Calculated properties

| crystal | space group | system | functional | result |
|---|---|---|---|---|
| barium titanium arsenide BaTiAs2 | P63/mmc | +3.6% biaxial strain parallel to (0001), zero out-of-plane strain | SevenNet-0 (machine-learned potential) | lowest optical phonon frequency at Γ (imaginary shown as negative) 44.37 1/cm |
| francium rubidium silver telluride FrRbAg2Te2 | P-3m1 | shear strain of +2.25% between the [11-20] and [1-100] directions | PET-MAD-S 1.6 (machine-learned potential) | lowest optical phonon frequency at Γ (imaginary shown as negative) 32.16 1/cm |
| TiZr2Se3S3 | P1 | - | r2SCAN+D3(BJ) | lowest optical phonon frequency at Γ (imaginary shown as negative) 63.85 1/cm |
| Mg4ZnO5 | Immm | - | PET-OMAD-S (machine-learned potential) | lowest optical phonon frequency at Γ (imaginary shown as negative) 143.7 1/cm; directionally averaged lattice thermal conductivity κ_L at 300 K 15.56 W/(m K); directionally averaged lattice thermal conductivity at 300 K without isotope scattering 16.18 W/(m K) |
| Bi3SbSe2Te4 | R3m | +1.5% strain applied along the [1-100] axis | PET-OMat-S+D3(BJ) (machine-learned potential) | lowest optical phonon frequency at Γ (imaginary shown as negative) 19.81 1/cm |
| CsLiGeF6 | P312 | - | HISS | lowest optical phonon frequency at Γ (imaginary shown as negative) 49.06 1/cm |
| MgAg2SiSe4 | I-42m | - | DFT-PBEsol | lowest optical phonon frequency at Γ (imaginary shown as negative) 33.81 1/cm |
| barium strontium oxide Ba2SrO3 | Immm | +1.5% strain applied along the [010] axis | DFT (r2SCAN) | lowest optical phonon frequency at Γ (imaginary shown as negative) 50.53 1/cm; average ε_∞ 3.786; orientationally averaged refractive index in the long-wavelength limit 1.946 |